Calculated properties

compound, symmetry, case, functional, remark, ΔEf [eV/atom], expt.
Au1 Co1 Cu1 Sn3, P-3m1, -, r²SCAN, -, 0.0, -
Cu2 S1 Te1, I-42d, -, BEEF-vdW, -, -0.1, -
Ca2 In1 Pd2, C2/c, -, HSE, -, -0.8, -
Ag4 Ba1 Mg2 Zn1, R-3m, -, r²SCAN, -, -0.1, -
S3 Te1 W2, C2/m, "ultrathin sheet, 1L nanosheet", r2SCAN+D3(BJ), -, -0.6, -
Pb8 S4 Se1 Te3, -, ultrathin sheet, r²SCAN, -, -0.5, -
Ir1 Pt1 Sn4 Sr2, Amm2, -, HSE, -, -0.7, -
Ti6CuAlGa, P-6, -, DFT-LDA, doubtful: it includes the strain energy of another functional's geometry, -0.2, -
Ag1 Br1 H3 N1, P2_1/m, -, GGA-PBEsol, -, -0.4, -
Br1 Cl1 Th1, P2_1/m, "ultrathin sheet, 1L nanosheet", r2SCAN+SOC, doubtful: it includes the strain energy of another functional's geometry, -1.9, -
BaSr2RuSb2O6, P3m1, -, BLYP, doubtful: it includes the strain energy of another functional's geometry, -1.7, -
Ba1 Sn3, I4/mmm, -, WC, doubtful: it includes the strain energy of another functional's geometry, -0.6, Ba1 Sn3 (P63/mmc): formation enthalpy -46.5 kcal/mol (298 K)
Hf2 N2 Ti1, C2/m, -, SevenNet-0 (machine-learned potential), -, -1.5, -
Bi1 O2 Se1 Y1, Cmcm, -, r2SCAN+rVV10, -, -2.3, -
LiH4PCO3, P2_1/c, -, MACE-MPA-0+D3(BJ) (machine-learned potential), -, -1.4, -
Ga3 In1 Pd8 Sr4, Fmm2, -, r²SCAN, -, -0.7, -
Ag1 Ga1 V2, P2_1/m, -, r2SCAN+D3(BJ), -, 0.0, -
CoPt3, Pmmm, -, HSE, -, -0.3, -
Pb4 Se2 Sn1 Te3, C2/m, -, GGA-PBEsol, doubtful: it relaxed to a cell whose proportions differ from the given one's by over 8%, -0.4, -
Cu3 O4 Ti1, Cm, -, r²SCAN, -, -1.5, -
Zr2TaSnSe8, Pm, -, rev-vdW-DF2, doubtful: it includes the strain energy of another functional's geometry, -0.9, -
Fr1 Li1 Na1 P1, Pmn2_1, -, r²SCAN, -, -0.5, -
N6 Zn1, C2, -, PET-OMat-S (machine-learned potential), -, 0.3, "N6 Zn1 (phase not stated): formation enthalpy 52 kcal/mol, or 0.322 eV/atom (298.15 K)"
Co1 Ni4 Pt2, R3m, -, r²SCAN, -, 0.0, -
Co1 Ge3 Hf3 Pt2, Amm2, -, SevenNet-l3i5 (machine-learned potential), -, -0.8, -
Zr3Pd2NiAl3, P-62m, -, HSE, doubtful: it includes the strain energy of another functional's geometry, -0.8, -
Cs2CuMnCl6, I4/mmm, -, r2SCAN+rVV10, -, -1.8, -
Nb2 O6 Sc1, P2_1/c, -, GGA-PBEsol, -, -2.9, -
CaPt3Al2, P6/mmm, -, r2SCAN+SOC, doubtful: it includes the strain energy of another functional's geometry, -1.1, -
Al1 Ge2 Pt7, I4/mmm, -, DFT-LDA, doubtful: it includes the strain energy of another functional's geometry, -0.5, -
Au1 Sc1 Zn1, P-62m, -, HSE, -, -0.7, -
Ge4 Ni6 Ti1, P-6m2, -, GGA-PBEsol, -, -0.4, -